DFT results

Calculations on LaSbTe3 (space group R3m) with HSE06 with spin-orbit coupling yield a uniaxial spin fraction at the CB edge (HSE06) of 50 %, a HSE06 spin splitting at the conduction band minimum of 285 meV, a HSE06 band-gap energy (SOC included) of 0.49 eV, a HSE06 share of the spin texture along one axis near the VBM of 50 %, a HSE06 spin-splitting energy ΔE at the VBM of 140 meV and a coefficient of the k-linear term in the valence-band-edge spin splitting calculated with HSE06 of 1.84 eV Å.